Computed values

Formula, Symmetry, System, Method, Remark, Result
BaMn2Sb2, "I4/mmm, No. 139", -, r²SCAN+rVV10 and HSE06, -, highest polar longitudinal frequency 212 cm-1
AgSbP2S6, "P-1, No. 2", -, r²SCAN+rVV10, -, rms displacement along one axis at 0 K (Ag) 0.062 Å; rms displacement along one axis at 0 K (Sb) 0.045 Å; rms displacement along one axis at 0 K (P) 0.048 Å; rms displacement along one axis at 0 K (S) 0.057 Å
ZrV2Se4, "Cm, No. 8", -, r²SCAN and PBEsol+U, signs depend on the cell's orientation, piezoelectric stress coefficient (e11) 0.03 C/m²; piezoelectric stress coefficient (e12) -0.16 C/m²; piezoelectric stress coefficient (e13) 0.01 C/m²; piezoelectric stress coefficient (e15) -0.17 C/m²; piezoelectric stress coefficient (e24) -0.02 C/m²; piezoelectric stress coefficient (e26) 0.09 C/m²
Mn2PtS6, "C2/m, No. 12", at T = 600 K, r²SCAN+rVV10, -, frequency below which heat is carried (50%) 74 cm-1; frequency below which heat is carried (90%) 140 cm-1
Sr2P2O7, Pnma, -, DFT-r2SCAN, -, strongest infrared line 1095 cm-1; strongest infrared line's intensity 1113 km/mol; total infrared intensity 6513 km/mol; highest polar longitudinal frequency 1207 cm-1
Nb2Ru3Ge2, "R3m, No. 160", -, r²SCAN with spin–orbit coupling, "The undoped crystal's own electrons and holes change the coefficient by 10 μV/K or more up to 10¹⁸ per cm³ at 300 K, up to 10¹⁹ at 600 K and up to 10²⁰ at 900 K, and the second set's often at heavier doping and lower temperature too. Those values, of which some even have their sign reversed, hang on the gap, and on giving electrons and holes the same relaxation time. HSE06 gives these bands a gap of 0.69 eV", undoped Seebeck coefficient (300 K) -184 μV/K; undoped Seebeck coefficient (600 K) -106 μV/K; undoped Seebeck coefficient (900 K) -74 μV/K
ScHfN2, P4/mmm, -, PBEsol with spin–orbit coupling, -, plasma energy (a) 6.9 eV; plasma energy (c) 6.8 eV
tetragonal thallium indium diselenide, -, electron transport, HSE06 with spin–orbit coupling, -, Seebeck coefficient at 900 K (doping 1e+18 per cm³) -516 μV/K; Seebeck coefficient at 900 K (doping 1e+19 per cm³) -351 μV/K; Seebeck coefficient at 900 K (doping 1e+20 per cm³) -174 μV/K
ScGaO3, "R-3, No. 148", at T = 300 K, DFT-r2SCAN, -, lattice thermal conductivity (a) 11 W/(m K); lattice thermal conductivity (b) 11 W/(m K); lattice thermal conductivity (c) 11 W/(m K)
ScGeTaO6, "P42nm, No. 102", -, DFT-r2SCAN, without LO-TO splitting, highest zone-center phonon 844 cm-1
Cu2Te2O5Cl2, P-4, -, DFT-r2SCAN, -, percent change of axes for 1 percent of volume (a) 0.46; percent change of axes for 1 percent of volume (c) 0.08
TaFeP, "Pnma, No. 62", -, DFT-r2SCAN, -, phonon energy below which half of the resistivity at 77 K lies 16 meV